Computed values

| crystal | space group | system | method | remark | result |
|---|---|---|---|---|---|
| a-SiO$_{2}$ (4.1 Si-CH$_{3}$/nm²) | - | F atom (bonded to Si of the surface) of reacted BF3 (split into CH3BF2 (with CH3 from the slab, with no bond to the surface) and F (on Si)), areal coverage of 0.69 per square nanometer | PBEsol ΔSCF on r2SCAN+rVV10 geometries | not checked against measurements; one small patch, and a learned potential made the glass; other products may be lower | F 1s binding energy shift relative to F bonded to B in gas-phase BF$_{3}$ -3.18 eV |
| Ru(0001) with a quarter monolayer of atomic oxygen adsorbed at hcp hollows in a (2×2) arrangement | - | F atom (bonded to Ta, and to Ru of the surface) of intact adsorbed TaF5, areal coverage of 0.99 per square nanometer | r2SCAN ΔSCF on r2SCAN+rVV10 geometries | not checked against measurements | ΔE$_{B}$(F 1s) vs. TaF$_{5}$(g) (F bound to Ta, 1.88 Å from its heavy neighbor) after adding the work function Φ of the adsorbate-free surface -2.78 eV; initial-state part of the F 1s shift (relative to F bonded to Ta in gaseous TaF5, 1.88 Å from its heavy neighbour, after adding the adsorbate-free surface's work function) -0.11 eV; final-state (screening) part of the F 1s shift (relative to F bonded to Ta in gaseous TaF5, 1.88 Å from its heavy neighbour, after adding the adsorbate-free surface's work function) -2.67 eV |
| HfZrO4 | Pc | C on O's site next to F on O's site, polar orthorhombic phase, Hf and Zr in alternate (001) planes, charge -3, on the O site with 2 Hf at 2.12 to 2.24 Å and 2 Zr at 2.15 to 2.26 Å and the O site with 2 Hf at 2.04 to 2.13 Å and 1 Zr at 2.17 Å, atom: F with 2 Hf at 2.13 to 2.43 Å, 1 Zr at 2.14 Å and 6 O at 2.41 to 2.73 Å, part of the defect | HSE06 ΔSCF on r2SCAN geometries | such values missed their lab check, which had only other elements | F 1s core-level shift with respect to F_O in the +1 charge state -0.79 eV |
| corundum (Al$_{2}$O$_{3}$) | - | vacancy–fluorine defect pair (V$_\text{O}$–F$_\text{O}$), charge +1, atom: F with 4 Al at 1.92 to 2.17 Å, part of the defect | r2SCAN ΔSCF | such values missed their lab check, which had only other elements | F 1s core-level shift with respect to F_O in the +1 charge state -0.25 eV; initial-state component of the F 1s XPS chemical shift, referenced to fluorine substituting for oxygen in the +1 charge state -0.10 eV; final-state relaxation contribution to the F 1s BE shift (reference: F on the O sublattice at charge +1) -0.15 eV |
| bare C54-phase TiSi$_{2}$(001) | - | F atom (bonded to H, and to Ti of the surface) of intact adsorbed HF, areal coverage of 0.64 per square nanometer | RPBE ΔSCF on r2SCAN+rVV10 geometries | not checked against measurements; the thin slab distorts; the surface is metastable, as it has a lower form | F 1s binding energy plus the adsorbate-free surface's work function minus the 1s binding energy of F bonded to H in gaseous HF -4.02 eV |
| wurtzite ZnO | P63mc | F on O's site next to Sn on Zn's site, charge +1, atom: F with 3 Zn at 2.06 Å and 2 O at 2.64 to 2.65 Å, part of the defect | r2SCAN ΔSCF | such values missed their lab check, which had only other elements | F 1s core-level shift with respect to F_O in the +1 charge state -0.85 eV; initial-state component of the F 1s XPS chemical shift, referenced to fluorine substituting for oxygen in the +1 charge state -0.81 eV; final-state relaxation contribution to the F 1s BE shift (reference: F on the O sublattice at charge +1) -0.04 eV |
| bare RuAl(110) surface | - | F atom (bonded to Al of the surface; one of 2 alike) of reacted ClF3 (split into Cl (on Al and Ru), F (on Al and Ru) and 2 × F (on Al)), areal coverage of 1.00 per square nanometer | RPBE ΔSCF on r2SCAN+rVV10 geometries | not checked against measurements; other products may be lower | shift in fluorine 1s binding energy, referred to the vacuum level by adding the adsorbate-free surface's work function, from the average for nonequivalent Cl-bonded F atoms in ClF$_{3}$ vapor -4.35 eV |
| bare (100)-oriented silicon surface with asymmetric dimers in a primitive (2×2) pattern | - | F atom (bonded to C, and to Si of the surface) of intact adsorbed CH3F, areal coverage of 0.85 per square nanometer | r2SCAN ΔSCF on r2SCAN+rVV10 geometries | not checked against measurements; less sure, as electrons probably drifted into a level that the hole pulls down | F 1s binding energy shift relative to F bonded to C in gas-phase CH$_{3}$F -0.35 eV; final-state contribution to the F 1s core-level shift relative to F bonded to C in gas-phase CH$_{3}$F -3.40 eV |
| bare cubic TaN(100), distorted | - | F atom (bonded to Ta of the surface; F-surface Ta 1.88 Å) of reacted NF3 (split into N (on Ta) and 3 × F (on Ta)), coverage 0.65 per nm² | RPBE ΔSCF on r2SCAN+rVV10 geometries | not checked against measurements; the thin slab distorts; the surface is metastable, as it has a lower form; the slab is probably too thin, so it may be 0.4 eV off; other products may be lower | F 1s binding energy plus the adsorbate-free surface's work function minus the 1s binding energy of F bonded to N in gaseous NF$_{3}$ -6.14 eV |
| bare amorphous InGaZnO4 | - | F atom (in a molecule with no bond to the surface; bonded to C; one of 3 alike) of intact adsorbed CHF3, coverage 0.86 per nm² | HSE06 ΔSCF on r2SCAN+rVV10 geometries | not checked against measurements; one small patch, and a learned potential made the glass | F 1s binding energy shift relative to F bonded to C in gas-phase CHF$_{3}$ -0.29 eV |
| bare Pnma-NiSi(010) (shortest cell edge along b) | - | F atom (bonded to Si of the surface; one of 3 alike) of reacted ClF3 (split into Cl (on Si) and 3 × F (on Si)), areal coverage of 0.89 per square nanometer | PBEsol ΔSCF on r2SCAN+rVV10 geometries | not checked against measurements; the thin slab distorts; the surface is metastable, as it has a lower form; other products may be lower | shift in fluorine 1s binding energy, referred to the vacuum level by adding the adsorbate-free surface's work function, from the average for nonequivalent Cl-bonded F atoms in ClF$_{3}$ vapor -3.59 eV |
| Mo(110) surface with a 1/2 ML (2×1) oxygen overlayer in threefold sites | - | F atom (in F3S; bonded to S; F-S 1.63 Å) of reacted SF6 (split into F3S (on O) and 3 × F (on Mo)), areal coverage of 0.89 per square nanometer | RPBE ΔSCF on r2SCAN+rVV10 geometries | not checked against measurements; other products may be lower | F 1s binding energy plus the adsorbate-free surface's work function minus the 1s binding energy of F bonded to S in gaseous SF$_{6}$ -3.47 eV |